Calculated properties

| Formula | System | Functional | Remark | Result |
|---|---|---|---|---|
| clean stepped Si(001)-2×1 with rebonded SB steps | reaction SiH2Cl2(g) → SiHCl2* + H* (dissociative adsorption) at two neighbouring rebonded atoms at a step's foot (bare Si and bare Si), 4.73 nm² cell | transition-state theory on HSE06-D3(BJ)//r2SCAN+rVV10 | r2SCAN+rVV10 missed its lab check on barriers; the steps were kept buckled, though a level form with spins is lower in some methods | common logarithm of the barrier-crossing frequency per free site, in s⁻¹, from the gas at 1 Torr and 800 °C 4.1; common logarithm of the barrier-crossing frequency per free site, in s⁻¹, from the gas at 1 Torr and 1000 °C 3.8; log10 k$_{ads}$→TS (k in s⁻¹) at 400 °C 10.8; log10 k$_{ads}$→TS (k in s⁻¹) at 600 °C 11.0; log10 k$_{ads}$→TS (k in s⁻¹) at 800 °C 11.2; log10 k$_{ads}$→TS (k in s⁻¹) at 1000 °C 11.4 |
| F-terminated α-cristobalite SiO$_2$(101) (4.9 F nm⁻²) | etch step (*O)2SiF2 + CHF3(g) → (*O)SiF3 + *OCHF2 (CHF3 breaking the Si-O back bond; once the site has reacted with 1 HF), 1.63 nm² cell | transition-state theory on RPBE//r2SCAN+rVV10 | r2SCAN+rVV10 missed its lab check on barriers | log10 of the elementary-step rate per free surface site in s⁻¹ from the gas at p = 1 Torr and T = 25 °C -52.2; log10 of the elementary-step rate per free surface site in s⁻¹ from the gas at p = 1 Torr and T = 250 °C -29.2; log10 of the elementary-step rate per free surface site in s⁻¹ from the gas at p = 1 Torr and T = 600 °C -16.7 |